DFT results

Compound & Symmetry & Case & Functional & Remark & Relaxation energy in charge state 0, from the equilibrium geometry of charge state -1 [eV] & Huang-Rhys parameter for charge state 0, from the relaxed geometry of charge state -1 & Effective mode energy in charge state 0, one-dimensional 0/-1 configuration coordinate [meV] & Relaxation energy in charge state -1, from the equilibrium geometry of charge state 0 [eV] & Huang-Rhys parameter for charge state -1, from the relaxed geometry of charge state 0 & Effective mode energy in charge state -1, one-dimensional 0/-1 configuration coordinate [meV] \\
\hline
monoclinic HfO2 & P21/c & F on O's site next to a vacancy of O, on the O site with 4 Hf neighbours at a mean 2.20 Å and the O site with 3 Hf neighbours at a mean 2.08 Å, net spin 1 μB at charge 0 and 0 μB at charge -1 & HISS & such values missed their lab check & 0.78 & 21 & 29 & 0.70 & 18 & 28 \\